Formula & Case & Functional & Remark & Quadrupole coupling C_Q of ¹⁷O [MHz] \\
\hline
low-density non-crystalline InGaZnO4 (mass density 5.24 g/cm³) & O atom (bonded to 2 In, 1 Ga and 1 Zn; 3.99 Å from the defect) at an O vacancy holding one H (charge +1; as H on metal; the missing O was bonded to 2 Ga and 2 Zn; nearest metals Ga at 1.8 Å, Ga at 1.9 Å, Zn at 2.6 Å, Zn at 3.3 Å and Zn at 3.6 Å) & HSE06 on r2SCAN geometries & such values missed their lab check; a learned potential made the glass & 3.21 \\